Simulation summary

compound & symmetry & functional & result \\
\hline
intermetallic Nb$_6$NiPd & Pm-3, #200 & r2SCAN+rVV10 & share of sunlight that a flat surface absorbs 30 %; plasmonic quality −ε1/ε2 at 633 nm 0.25; reflectance at 633 nm 68 %; transmittance of daylight through a film 10 nm thick 12 %; contrast of the reflectance between polarisations at 633 nm 0 points; mean ε2 of the transitions between bands from 800 to 2500 nm 79.5 \\
Tl3Ag2Te6 & I4/mmm & r2SCAN+rVV10 & share of sunlight that a flat surface absorbs 43 %; plasmonic quality −ε1/ε2 at 633 nm 0.00; reflectance at 633 nm 57 %; transmittance of daylight through a film 10 nm thick 70 %; contrast of the reflectance between polarisations at 633 nm 44 points \\
niobium iron boride (NbFeB) & P-62m, #189 & r2SCAN & share of sunlight that a flat surface absorbs 43 %; plasmonic quality −ε1/ε2 at 633 nm 0.00; reflectance at 633 nm 54 % \\
intermetallic BaPt$_2$In$_2$ & I4/mmm, #139 & r2SCAN & share of sunlight that a flat surface absorbs 38 %; plasmonic quality −ε1/ε2 at 633 nm 0.67; reflectance at 633 nm 57 %; transmittance of daylight through a film 10 nm thick 42 %; contrast of the reflectance between polarisations at 633 nm 23 points; mean ε2 of the transitions between bands from 800 to 2500 nm 27.6 \\